{"formula": "barium magnesium iron oxide (Ba₃MgFe₂O₉)", "sg": "P3̄m1, #164", "xc": "r2SCAN meta-GGA", "formation energy from the elements [eV/atom]": -2.31}
{"formula": "tantalum cadmium bromide (Ta₂CdBr₆)", "sg": "C2/m, #12", "xc": "vdW-DF-cx", "remark": "doubtful: it includes the strain energy of another functional's geometry", "formation energy from the elements [eV/atom]": -0.99}